First-principles data

r2SCAN+rVV10 run on polar o-phase (Pca21) Hf0.5Zr0.5O2 (001) film with 6 layers of metal ions and vacuum on both sides, clean slab, polar axis along c, alternating Hf/Zr layers, in-plane lattice constants optimized, areas and face polarity labels taken from the as-cut slab (remark: not checked against measurements; the film left that phase as it relaxed, and what it became depends on the search) finished: average metal–oxygen bond distance for O bonded to 2 cations at the positively poled surface = 1.98 angstrom, mean Bader charge qB of μ_2-O at the surface on the positive side of the polarization = -1.24 e, average metal–oxygen bond distance for O bonded to 4 cations at the positively poled surface = 2.22 angstrom, mean Bader charge qB of μ_4-O at the surface on the positive side of the polarization = -1.37 e
r2SCAN+rVV10 run on free-standing (011) slab of monoclinic (P21/c) ZrO2 with 12 cation layers, bare surfaces (remark: not checked against measurements) finished: mean bond length of surface oxygen with 2 cation neighbours = 1.98 angstrom, mean Bader charge of 2-coordinate oxygen at the surface = -1.21 e, mean bond length of surface oxygen with 3 cation neighbours = 2.14 angstrom, mean Bader charge of 3-coordinate oxygen at the surface = -1.33 e
r2SCAN+rVV10 run on polar o-phase (Pca21) HfO2 (001) film with 5 layers of metal ions and vacuum on both sides, bulk polarization along c, pristine surfaces, named by the polarization of the unrelaxed slab (remark: not checked against measurements; the film left that phase as it relaxed, and what it became depends on the search) finished: average metal–oxygen bond distance for O bonded to 2 cations at the positively poled surface = 2.02 angstrom, mean Bader charge qB of μ_2-O at the surface on the positive side of the polarization = -1.27 e, average metal–oxygen bond distance for O bonded to 3 cations at the positively poled surface = 2.05 angstrom, mean Bader charge qB of μ_3-O at the surface on the positive side of the polarization = -1.29 e, average metal–oxygen bond distance for O bonded to 4 cations at the positively poled surface = 2.24 angstrom, mean Bader charge qB of μ_4-O at the surface on the positive side of the polarization = -1.35 e